When lanthanum gold silicide (LaAu2Si2) (P4/nmm) is calculated with PBEsol, the N(E) within ~0.2 eV of EF is 0.296 states/eV per atom, the Voigt–Reuss–Hill shear modulus is 45.18 GPa, the Young's modulus (Voigt–Reuss–Hill average) is 120.6 GPa, the elastic modulus C11 is 165.1 GPa, the elastic modulus C12 is 96.62 GPa and the elastic modulus C13 is 98.78 GPa.
When C1 N1 Nb2 Ti2 (P3m1) is calculated with PBEsol, the N(E) within ~0.2 eV of EF is 0.729 states/eV per atom.
When Cl2 Cu1 Mg2 O2 (I4/mmm) is calculated with LAK, the N(E) within ~0.2 eV of EF is 0.119 states/eV per atom.
When the Y-Fe-Bi compound Y6FeBi2 (P-62m) is calculated with HSE12, the N(E) within ~0.2 eV of EF is 0.492 states/eV per atom, the DOS spin polarization near EF is 62.60 % and the max. atomic spin moment ms is 3.010 Bohr magnetons.